Calculated properties

Calculations on monoclinic (P21/c) Hf0.5Zr0.5O2 with Ge on 9.38% of the cation sites (stress-free, one quasi-random Zr15Hf14Ge3O64 cell) with r2SCAN+rVV10 yield a density of 7.705 g/cm³ and an effective polar phonon frequency of 341 cm-1.
With harmonic transition-state theory on rev-vdW-DF2, we obtain for the reaction Ru(CH3CH)Cp(CO)2* → RuCp(CO)2* + CH3CH* on Ru(10-15) (remark: this method missed its lab check on barriers) a log10 of the forward rate constant in s⁻¹ (200 °C) of 12.6, a log10 of the forward rate constant in s⁻¹ (300 °C) of 12.5, a log10 of the forward rate constant in s⁻¹ (400 °C) of 12.5 and a log10 of the backward rate constant in s⁻¹ (300 °C, per site at unit coverages) of -0.5.
Calculations on a surface O atom (bonded to 3 Al; accepting an H bond from O; 2.9 Å below the adsorbate-free surface's top heavy atom) beside reacted SiCl2 (turned into Cl2HOSi (with OH from the slab, on Al)) on non-crystalline Al2O3 carrying 7.2 OH per nm² of surface (coverage 0.90 per nm²) with r2SCAN ΔSCF on r2SCAN+rVV10 geometries (remark: its lab check passed, but had no case like this; one small patch, and a learned potential made the glass; the surface is metastable, as it has a lower form; other products may be lower) yield a core-level O 1s binding energy (from the vacuum level of the adsorbate-free surface, calibrated to one measured line) of 535.82 eV, a core-level O 1s binding-energy shift (relative to the substrate's own line) of -0.21 eV, an initial-state part of the O 1s shift (relative to the substrate's own line) of -0.14 eV and a final-state (screening) part of the O 1s shift (relative to the substrate's own line) of -0.07 eV.
Calculations on an O atom (bonded to 2 In, 1 Ga and 1 Zn at 1.89 to 2.26 Å) in amorphous indium gallium zinc oxide with an atomic ratio of In:Ga:Zn = 4:2:3 (defect-free, quenched sample 4) with DFT (r2SCAN) (remark: such values missed their lab check; a learned potential made the glass) yield a quadrupole coupling C_Q of ¹⁷O of 2.67 MHz and a field-gradient asymmetry η of 0.86.
Calculations on a nitrogen interstitial in 4H-CSi (4H polytype, charge +1, on the C site with 4 Si at 1.88 to 1.90 Å) with DFT (r2SCAN) yield a Bader charge of C (one atom 1.3 Å from the defect's centre) of -0.57 e, a Bader charge of Si (one atom 1.7 Å from the defect's centre) of 2.81 e, a Bader charge of Si (one atom 1.8 Å from the defect's centre) of 2.81 e, a Bader charge of C (one atom 2.6 Å from the defect's centre) of -2.72 e, a Bader charge of Si (mean over 2 atoms 2.6 Å from the defect's centre) of 2.75 e and a Bader charge of C (mean over 2 atoms 2.7 Å from the defect's centre) of -2.73 e.
Calculations on a lead dopant on an aluminum site in wurtzite AlN (charge -1, no free-carrier scattering, averaged over directions) with r2SCAN + T-matrix and Boltzmann transport (remark: this method missed its lab check on dopants that give free carriers; the defect's scattering is probably a little low) yield a threshold defect concentration (lowering the lattice thermal conductivity at 300 K by 10%) of 1.2e+18 cm⁻³ and a threshold defect concentration (lowering the lattice thermal conductivity at 300 K by 50%) of 2.7e+19 cm⁻³.
Calculations on the TeI2 + I⁺ + 2e⁻ channel in the electron ionization of gas-phase TeI3 with r2SCAN-D4//ωB97X-D3(BJ) (remark: not checked against measurements) yield a thermochemical threshold energy at 0 K of 11.29 eV.
Calculations on HfCl4 on alpha-cristobalite SiO2(101) bearing 4.9 surface Si-CH3 groups per nm² (coverage 0.61 per nm², intact) with r2SCAN+rVV10 yield a shortest nonbonded distance from adsorbate Hf to surface H of 2.93 Å and a largest change in Hf-Cl bond length on adsorption of 0.010 Å.
With PBEsol on r2SCAN geometries, we obtain for lithium diffusion by exchange with a vacancy in NZr (space group Fm-3m) (on Zr's site, paired with a vacancy of Zr) (remark: the same calculation in r2SCAN missed its lab check) an activation energy of diffusion at a fixed vacancy concentration of 3.49 eV.
Calculations on an O atom (bonded to 1 In, 2 Ga and 1 Zn; to 2 Ga and 1 Zn without the defect; 3.90 Å from the defect) at interstitial H (charge -1; as a hydroxyl; nearest metals In at 2.6 Å, Zn at 2.6 Å, Ga at 3.0 Å, Ga at 3.0 Å and Ga at 3.1 Å) in amorphous InGaZnO4 of low density (5.24 g/cm³) with DFT (r2SCAN) (remark: not checked against measurements; a learned potential made the glass; metals trap two of the electrons, and in HSE06 such forms are almost never as stable as charge +1; without the cell's charged background, about 0.2 eV higher per unit of positive charge; with the core hole its sign may differ) yield an initial-state O 1s binding-energy shift (relative to its element's mean in the defect-free film) of 0.32 eV and an initial-state O 1s binding-energy shift (relative to the same atom without the defect) of 0.03 eV.
Calculations on interstitial oxygen complexed with a germanium dopant on a gallium site in β-Ga2O3 (space group C2/m) (in its lowest form at each charge) with hybrid DFT (HSE06) (remark: the pair may not be bound; not checked against measurements) yield a relaxation volume (charge +2, Fermi level at the valence band top) of 9.0 Å³ and a relaxation volume (charge +2, Fermi level at the conduction band bottom) of 23.8 Å³.
With harmonic transition-state theory on rev-vdW-DF2, we obtain for CHNH(ads) → CNH(ads) + H(ads) on Si-terminated Mo3Si(110) (remark: this method missed its lab check on barriers) a log10 of the forward rate constant in s⁻¹ (200 °C) of 3.1, a log10 of the forward rate constant in s⁻¹ (300 °C) of 4.9, a log10 of the forward rate constant in s⁻¹ (400 °C) of 6.2 and a log10 of the backward rate constant in s⁻¹ (300 °C, per site at unit coverages) of 8.3.
With DD-PBE0 on HSE06 geometries, we obtain for Mg on Si's site in diamond cubic Si (space group Fd-3m) (charge -1, spin 1/2, about C3v symmetry, nucleus: Mg with 4 Si at 2.49 to 2.66 Å, part of the defect, 2.66 Å from the atom with the most spin) a quadrupole coupling eQVzz/h of ²⁵Mg of 13.3 MHz and a net spin on the atom (in its Voronoi cell) of 0.102 electrons.
Calculations on an unsupported 0.8-nm-thick nanosheet with (0001) faces, made of MoP (space group P-6m2) (5 atomic layers, both faces Mo-terminated, with 5.5 Cl atoms/nm² adsorbed in an ordered layer on the top face) with DFT (r2SCAN) yield a density of states at the Fermi level (per atom of the conductor) of 1.09 states/(eV atom).
Calculations on an isolated neutral Ti–La atom pair (lowest electronic state found, the interaction energy over the bare nuclei's repulsion) with scalar-relativistic r2SCAN (remark: not checked against measurements) yield a screening function (0.3 Å apart) of 0.130, a screening function (0.35 Å apart) of 0.102, a screening function (0.4 Å apart) of 0.0826, a screening function (0.45 Å apart) of 0.0674, a screening function (0.5 Å apart) of 0.0543 and a screening function (0.6 Å apart) of 0.0352.
Calculations on the cyclic surface species cyclo[C(CH2CH3)(SiI3)CHCHCHCH] on the mixed nickel/silicon-terminated NiSi(111) face with detailed balance with unit sticking on optB88-vdW//rev-vdW-DF2 (remark: the same calculation in rev-vdW-DF2 missed its lab check on binding energies) yield a log10 of the desorption rate constant in s⁻¹ (200 °C) of 1.5, a log10 of the desorption rate constant in s⁻¹ (300 °C) of 4.9 and a log10 of the desorption rate constant in s⁻¹ (400 °C) of 7.3.